{"formula": "monoclinic Nb3WC2", "sg": "Cm", "xc": "r2SCAN", "D(E) averaged from about 0.2 eV below to about 0.2 eV above EF [states/eV per atom]": 0.394}
{"formula": "orthorhombic CsLuTi2O6", "sg": "Amm2", "case": "pressurized to 1.5 GPa", "xc": "PBEsol", "cell volume per atom [Å3/atom]": 12.3}